With GGA-PBEsol, we obtain for CaMgMo2O8 (P422, #89) a mean electron mass of 1.84 m_e.

With HSE, we obtain for MgZn2Al3Sb3Te3 (Cm) (remark: doubtful) a mean electron mass of 0.25 m_e.